{"compound": "Zr5Te6", "space_group": "P-3m1", "system": "Ru substitutional on Zr (Ru_Zr) (site 1 of 4), 1-in-15 replacement", "method": "vdW-DF3-opt2", "remark": "doubtful: it includes the strain energy of another functional's geometry", "substitution energy [eV]": 3.5}
{"compound": "CsSrF3", "space_group": "Pm-3m", "system": "Cl substituting for F, 1 in 21", "method": "HSE", "substitution energy [eV]": 2.0}
{"compound": "CrMo2Nb3C4N2", "space_group": "C2/m", "method": "GGA-PBEsol", "remark": "not the ground state; doubtful", "mean N–neighbor distance (6 nearest neighbors) [Å]": 2.180, "mean C–neighbor distance (6 nearest neighbors) [Å]": 2.201}
{"compound": "B2 AlPd", "system": "Na substitutional on Pd (Na_Pd), 1-in-16 replacement", "method": "r²SCAN", "D(E) averaged from about 0.4 eV below to about 0.4 eV above EF [states/eV per atom]": 0.313}
{"compound": "In5P2Sb3", "space_group": "Immm", "system": "(010) surface, 5.8 Å film", "method": "r²SCAN", "D(E) averaged from about 0.2 eV below to about 0.2 eV above EF [states/eV per atom]": 0.541}
{"compound": "magnesium selenate", "space_group": "I-4", "system": "N substitutional on O (N_O), 1-in-16 replacement", "method": "GGA-PBEsol", "computed energy separation between the highest filled and lowest empty states [eV]": 0.797}
{"compound": "BaYB12", "space_group": "Fm-3m", "system": "K substituting for Ba, 1 in 4", "method": "HSE", "D(E) averaged from about 0.4 eV below to about 0.4 eV above EF [states/eV per atom]": 0.057}
{"compound": "Mg2Rh", "space_group": "I4/mmm", "method": "HSE", "computed Eg [eV]": 0.0}
{"compound": "V4MgO10", "space_group": "P-1", "method": "r²SCAN", "maximum site-projected spin moment [Bohr magnetons]": 0.777}
{"compound": "AgW", "space_group": "Cmme", "system": "(100) surface, 7.9 Å thick", "method": "r²SCAN", "avg. NN distance rNN [Å]": 2.652, "film thickness t from the outermost nuclear positions [Å]": 6.563, "shortest interatomic distance [Å]": 2.486}
{"compound": "SnGe11", "space_group": "C222", "system": "neutral Ge vacancy defect (Vac_Ge) (site 5 of 5), 24-atom supercell, Sn-rich conditions", "method": "r²SCAN", "E_form [eV]": 2.7}
{"compound": "In4SeS", "space_group": "C2/m", "method": "PET-OMAD-S (machine-learned potential)", "volume per atom [Å3/atom]": 25}
{"compound": "Au4ZnGe", "space_group": "Fddd", "system": "(010) surface, 11.3 Å film", "method": "DFT-LDA", "remark": "doubtful: it includes the strain energy of another functional's geometry", "surface energy [J/m2]": 1.4}
{"compound": "SnPt5P", "space_group": "P4/mmm", "system": "Ni substitutional on Pt (Ni_Pt) (11-fold site), 1-in-20 replacement", "method": "r²SCAN", "substitution energy [eV]": 0.0}
{"compound": "VNb8", "space_group": "I4/mmm", "system": "W substitutional on Nb (W_Nb) (14-fold site), W doping level: 6.25%", "method": "r2SCAN+SOC", "D(E) averaged from about 0.4 eV below to about 0.4 eV above EF [states/eV per atom]": 1.328}
{"compound": "W2NbVO10", "space_group": "P4mm", "system": "neutral O vacancy defect (Va_O) (next to 1 V and 1 W), 28-atom host supercell", "method": "optPBE-vdW", "remark": "doubtful: the moment doesn't fit the electron count, so bands are partly filled on this k-mesh", "net magnetic moment of the simulation cell (spin only) [Bohr magnetons]": 2.629, "maximum site-projected spin moment [Bohr magnetons]": 2.010}